Calculated properties

With HSE06 on r2SCAN geometries, we obtain for an O atom (neighbours Ga at 1.89 Å (which has 4 O), Ga at 1.96 Å (4 O), Ga at 2.01 Å (4 O); 1.77 Å from the defect) at an O vacancy (charge +2; the missing O was bonded to 2 Ga and 1 Zn; nearest metals Ga at 1.8 Å, Ga at 2.0 Å, Zn at 2.3 Å, Zn at 3.0 Å and Zn at 3.7 Å) in reduced-density amorphous InGaZnO4 (ρ = 5.24 g cm⁻³) (remark: such values missed their lab check; a learned potential made the glass; includes a lasting rearrangement of the glass) an electric quadrupole coupling constant C_Q of the O-17 nucleus of 6.57 MHz and a quadrupolar asymmetry parameter η_Q of 0.66.